Ta$_5$B$_6$ deposited on 3C-SiC(001) by DFT (r2SCAN) → γ$_{int}$ 1.81 J/m^2
CaAg deposited on zinc sulfide (001) by DFT (r2SCAN) → γ$_{int}$ -2.32 J/m^2
Pt$_3$Si deposited on aluminum nitride (10$\bar{1}$0) by DFT (r2SCAN) → γ$_{int}$ 1.60 J/m^2
YCu$_2$ deposited on SiGe(001) by DFT (r2SCAN) → γ$_{int}$ -0.87 J/m^2
Ti$_2$Ga deposited on InAlAs$_2$(001) by DFT (r2SCAN) → γ$_{int}$ 0.21 J/m^2
PdZn deposited on β-Ga$_2$O$_3$($\bar{2}$01) by DFT (r2SCAN) → γ$_{int}$ 1.46 J/m^2
Nb3Ga on Ge(110) by DFT (r2SCAN) → γ$_{int}$ 0.45 J/m^2
gadolinium disilicide deposited on silicon(110), with Sn segregated at the interface by DFT (r2SCAN) → γ$_{int}$ 0.73 J/m^2
Lu$_3$Si$_5$ deposited on silicon(001), with O segregated at the interface by DFT (r2SCAN) → γ$_{int}$ 0.10 J/m^2
Ir$_2$Si deposited on gallium nitride (10$\bar{1}$0) by DFT (r2SCAN) → γ$_{int}$ 1.13 J/m^2
rhodium dioxide deposited on 4H-SiC(0001) by DFT (r2SCAN) → γ$_{int}$ -5.02 J/m^2
chromium deposited on silicon(110) by DFT (r2SCAN) → γ$_{int}$ 0.90 J/m^2
LaPd$_3$ deposited on Ga$_2$AsP(001) by DFT (r2SCAN) → γ$_{int}$ 0.10 J/m^2
dinickel boride deposited on c-BN(001) by DFT (r2SCAN) → γ$_{int}$ 3.96 J/m^2
ZrIr$_3$ deposited on beryllium telluride (001) by DFT (r2SCAN) → γ$_{int}$ 1.00 J/m^2
scandium monoselenide deposited on germanium(001) by DFT (r2SCAN) → γ$_{int}$ 0.46 J/m^2
VRh deposited on c-BN(110) by DFT (r2SCAN) → γ$_{int}$ 3.29 J/m^2
TiPt3 on AlGaN2(0001) by DFT (r2SCAN) → γ$_{int}$ 1.13 J/m^2
YCu2 on α-Ga2O3(0001) by DFT (r2SCAN) → γ$_{int}$ -3.97 J/m^2
Nb$_2$Se$_3$ deposited on AlGaN$_2$(000$\bar{1}$) by DFT (r2SCAN) → γ$_{int}$ 1.55 J/m^2
ReSi on Si(001), with segregated Sb by DFT (r2SCAN) → γ$_{int}$ 1.57 J/m^2
dinickel boride deposited on InAlAs$_2$(001) by DFT (r2SCAN) → γ$_{int}$ 1.31 J/m^2
V$_2$B$_3$ deposited on silicon(111) by DFT (r2SCAN) → γ$_{int}$ 1.63 J/m^2
trivanadium silicide deposited on silicon(001), with Ga segregated at the interface by DFT (r2SCAN) → γ$_{int}$ 1.12 J/m^2
palladium monosilicide deposited on silicon(111), with Pt segregated at the interface by DFT (r2SCAN) → γ$_{int}$ 0.36 J/m^2
ZrVSi deposited on gallium nitride (000$\bar{1}$) by DFT (r2SCAN) → γ$_{int}$ 0.44 J/m^2
YNi deposited on α-Ga$_2$O$_3$(0001) by DFT (r2SCAN) → γ$_{int}$ -5.08 J/m^2
erbium monosulfide deposited on 3C-SiC(001) by DFT (r2SCAN) → γ$_{int}$ 2.01 J/m^2
yttrium dicarbide deposited on gallium nitride (10$\bar{1}$0) by DFT (r2SCAN) → γ$_{int}$ 0.59 J/m^2
TiIr deposited on 6H-SiC(0001) by DFT (r2SCAN) → γ$_{int}$ 1.45 J/m^2
tungsten disilicide deposited on silicon(110), with Se segregated at the interface by DFT (r2SCAN) → γ$_{int}$ 1.58 J/m^2
TaPd$_3$ deposited on indium arsenide (001) by DFT (r2SCAN) → γ$_{int}$ 0.59 J/m^2